First-principles data

With PET-OMat-S (machine-learned potential), we obtain for CuAu-ordered Al0.5Ga0.5N a lattice thermal conductivity at 300 K, averaged over x, y and z of 120.9 W m-1 K-1, a phonon thermal conductivity perpendicular to the c-axis at 300 K of 131.3 W m-1 K-1, a lattice thermal conductivity parallel to c (300 K) of 100.1 W m-1 K-1 and a κ_l,avg (300 K, no isotope scattering) of 128.9 W m-1 K-1.